SevenNet-l3i5 (machine-learned potential) run on trigonal ordered CuAl₀.₅Ga₀.₅O₂ (P-3m1), -0.8% biaxial strain in the (10-10) plane finished: V/N = 10.7 Å3/atom
PBE+D3(BJ) run on monoclinic SnTiS₂Se₂ (P2/m) finished: volumetric mass density = 4.904 g/cm^3, average nearest-neighbour interatomic distance = 2.508 Å, unit cell dimension a = 5.781 Å, cell parameter along the b axis = 3.559 Å, c lattice constant = 6.397 Å, lattice parameter β (conventional cell) = 91.23 °